| formula | system | functional | remark | log10 k_fwd (k_fwd in s⁻¹, adsorbed reactant) at 250 °C |
|---|---|---|---|---|
| amorphous SiO2 with 4.1 OH per nm² | reaction [C2H3O2]* + Ru(EtCp)(NC4H4) → EtCp* + [C2H3O2]Ru(NC4H4) (Ru(EtCp)(NC4H4) = (ethylcyclopentadienyl)(pyrrolyl)ruthenium) at a full inhibitor layer of acetic acid (bound by AcOH + OH* → C2H3O2* + H2O; 3.4 per nm²), 1.45 nm² cell, gas at 10 Pa | transition-state theory on optB88-vdW//r2SCAN+rVV10 | not checked against measurements; a higher saddle may lie on the way; from a constrained structure, not a true saddle; one patch of a glass that a learned potential made; the slab has a lower form; with estimated vibrations | -13.6 |